At the DFT-r2SCAN level, post-aragonite barium carbonate shows a ρ of 4.93 g cm⁻³, an E_compound − E_competing phases of 47 meV per atom and a cohesive energy per atom of 6.04 eV atom⁻¹. As measured, BaCO3 (witherite, Pnma) has a density of 4.31 g/cm³ (listed as specific gravity). At the r²SCAN+rVV10 level, Ba₂Br₂Cl₄Zn (space group P2₁) shows a ρ of 4.17 g cm⁻³, an E_compound − E_competing phases of 37 meV per atom and a cohesive energy per atom of 3.92 eV atom⁻¹.